Calculated properties

Within DFT (r2SCAN), B₄KPt₄ (space group I4/m, No. 87) is found to have a quadrupole coupling size (B) of 1.12 MHz and a highest NQR line (B) of 0.637 MHz. Ag₂InMgTe₄ (space group I-4, No. 82) was studied in r²SCAN+rVV10, where its quadrupole coupling size (In) equals 11.9 MHz, its highest NQR line (In) equals 1.98 MHz, its field gradient Vzz (Te) equals 21.6 ×10²¹ V/m² and its field gradient's asymmetry (Te) equals 0.40. Within DFT (r2SCAN), Cr₂CsGaO₈ (space group P-3m1, No. 164) is found to have a quadrupole coupling size (Ga) of 1.15 MHz, a highest NQR line (Ga) of 0.576 MHz, a field gradient Vzz (Cr) of 0.029 ×10²¹ V/m², a field gradient's asymmetry (Cr) of 0.00, a quadrupole coupling size (Cr) of 0.106 MHz and a highest NQR line (Cr) of 0.053 MHz. MgPd4 (space group I4/m) was studied in DFT (r2SCAN), where its quadrupole coupling size (Pd) equals 28.8 MHz and its highest NQR line (Pd) equals 8.48 MHz. Within r²SCAN+rVV10, C₉H₂₄Al₂N₂ (space group P2/c, No. 13) is found to have a quadrupole coupling size (Al) of 22.1 MHz and a highest NQR line (Al) of 6.56 MHz. Within r²SCAN+U, BaCr(AsO4)2 (space group C2/m) is found to have a quadrupole coupling size (Cr) of 25.0 MHz, a highest NQR line (Cr) of 14.3 MHz, a field gradient Vzz (As) of -6.15 ×10²¹ V/m², a field gradient's asymmetry (As) of 0.56, a quadrupole coupling size (As) of 46.2 MHz and a highest NQR line (As) of 24.3 MHz. Within DFT (r2SCAN), BeCl₄GaNa (space group P2₁/m, No. 11) is found to have a quadrupole coupling size (Be) of 0.128 MHz, a highest NQR line (Be) of 0.064 MHz, a field gradient Vzz (Ga) of -1.57 ×10²¹ V/m², a field gradient's asymmetry (Ga) of 0.38, a quadrupole coupling size (Ga) of 6.48 MHz and a highest NQR line (Ga) of 3.32 MHz. Within r²SCAN+rVV10, Cl₆InKSn (space group P312, No. 149) is found to have a quadrupole coupling size (In) of 1.37 MHz, a highest NQR line (In) of 0.228 MHz, a field gradient Vzz (Sn) of 2.68 ×10²¹ V/m², a field gradient's asymmetry (Sn) of 0.00, a field gradient Vzz (Cl) of 9.76 ×10²¹ V/m² and a field gradient's asymmetry (Cl) of 0.85.